Computed values

Within r²SCAN, monoclinic Y₂MnGe₂ (space group #12) is found to have a free-carrier plasma frequency of 1.11 eV, a √⟨v_F²⟩ of 2.85 ×10⁵ m/s, a bulk resistivity × electron mean free path of 122 ×10⁻¹⁶ Ω m², a smallest intraband plasma frequency of 0.79 eV, a max. plasma freq. of 1.50 eV and a ρλ product along the best axis of 70.8 ×10⁻¹⁶ Ω m². orthorhombic Mg₂Pt₃Si₅ (space group #36) was studied in r²SCAN, where its free-carrier plasma frequency equals 3.60 eV, its √⟨v_F²⟩ equals 5.78 ×10⁵ m/s, its bulk resistivity × electron mean free path equals 23.2 ×10⁻¹⁶ Ω m², its smallest intraband plasma frequency equals 2.05 eV, its max. plasma freq. equals 5.00 eV and its ρλ product along the best axis equals 12.6 ×10⁻¹⁶ Ω m². Within r²SCAN, LaCrFeP2 (space group I-4m2) is found to have a free-carrier plasma frequency of 2.70 eV, a √⟨v_F²⟩ of 4.17 ×10⁵ m/s, a bulk resistivity × electron mean free path of 31.3 ×10⁻¹⁶ Ω m², a smallest intraband plasma frequency of 2.13 eV, a max. plasma freq. of 2.94 eV and a ρλ product along the best axis of 27.1 ×10⁻¹⁶ Ω m². Within r²SCAN, orthorhombic SrAg₅Zn₇ (space group #44) is found to have a free-carrier plasma frequency of 5.89 eV, a √⟨v_F²⟩ of 7.60 ×10⁵ m/s, a bulk resistivity × electron mean free path of 11.8 ×10⁻¹⁶ Ω m², a smallest intraband plasma frequency of 5.70 eV, a max. plasma freq. of 5.99 eV and a ρλ product along the best axis of 11.5 ×10⁻¹⁶ Ω m². Within r²SCAN, monoclinic Mg₈Zn₂In (space group #12) is found to have a free-carrier plasma frequency of 5.59 eV, a √⟨v_F²⟩ of 8.08 ×10⁵ m/s, a bulk resistivity × electron mean free path of 13.8 ×10⁻¹⁶ Ω m², a smallest intraband plasma frequency of 5.35 eV, a max. plasma freq. of 6.00 eV and a ρλ product along the best axis of 12.3 ×10⁻¹⁶ Ω m². Within r²SCAN, orthorhombic Ca₂FeRh₂ (space group #71) is found to have a free-carrier plasma frequency of 3.47 eV, a √⟨v_F²⟩ of 4.69 ×10⁵ m/s, a bulk resistivity × electron mean free path of 20.5 ×10⁻¹⁶ Ω m², a smallest intraband plasma frequency of 2.95 eV, a max. plasma freq. of 3.73 eV and a ρλ product along the best axis of 16.9 ×10⁻¹⁶ Ω m². tetragonal TaVRh₂ (space group #123) was studied in r²SCAN, where its free-carrier plasma frequency equals 4.41 eV, its √⟨v_F²⟩ equals 4.55 ×10⁵ m/s, its bulk resistivity × electron mean free path equals 12.8 ×10⁻¹⁶ Ω m², its smallest intraband plasma frequency equals 3.19 eV, its max. plasma freq. equals 4.91 eV and its ρλ product along the best axis equals 10.4 ×10⁻¹⁶ Ω m². L12 Co₃Al was studied in r²SCAN, where its free-carrier plasma frequency equals 4.57 eV, its √⟨v_F²⟩ equals 4.08 ×10⁵ m/s, its bulk resistivity × electron mean free path equals 11.2 ×10⁻¹⁶ Ω m² and its spin polarization P of the electric current equals 46 %. Within r²SCAN, CuMnS2 (space group I-42d) is found to have a free-carrier plasma frequency of 3.52 eV, a √⟨v_F²⟩ of 4.48 ×10⁵ m/s, a bulk resistivity × electron mean free path of 19.5 ×10⁻¹⁶ Ω m², a smallest intraband plasma frequency of 3.42 eV, a max. plasma freq. of 3.71 eV and a ρλ product along the best axis of 18.5 ×10⁻¹⁶ Ω m². Within r²SCAN, GaZr4N3 (space group P63/mmc) is found to have a free-carrier plasma frequency of 2.95 eV, a √⟨v_F²⟩ of 4.35 ×10⁵ m/s, a bulk resistivity × electron mean free path of 26.0 ×10⁻¹⁶ Ω m², a smallest intraband plasma frequency of 2.93 eV, a max. plasma freq. of 3.00 eV and a ρλ product along the best axis of 24.7 ×10⁻¹⁶ Ω m². Within r2SCAN+rVV10, rhombohedral ordered ThSb₀.₈As₀.₂ (space group #166) is found to have a free-carrier plasma frequency of 3.66 eV, a √⟨v_F²⟩ of 4.67 ×10⁵ m/s, a bulk resistivity × electron mean free path of 18.4 ×10⁻¹⁶ Ω m², a smallest intraband plasma frequency of 3.30 eV, a max. plasma freq. of 3.83 eV and a ρλ product along the best axis of 17.2 ×10⁻¹⁶ Ω m². orthorhombic ordered SrSn₁.₅Ge₀.₅ (space group #44) was studied in r²SCAN, where its free-carrier plasma frequency equals 4.70 eV, its √⟨v_F²⟩ equals 8.80 ×10⁵ m/s, its bulk resistivity × electron mean free path equals 20.3 ×10⁻¹⁶ Ω m², its smallest intraband plasma frequency equals 3.65 eV, its max. plasma freq. equals 5.89 eV and its ρλ product along the best axis equals 14.1 ×10⁻¹⁶ Ω m².